crystal & space group & system & functional & calculated band gap E$_g$ [eV] \\
\hline
Be8SeO7 & P3m1 & - & HSE06 & 5.8 \\
AgSbS & C2/m, no. 12 & at a pressure of 3 GPa & HSEsol & 0.4 \\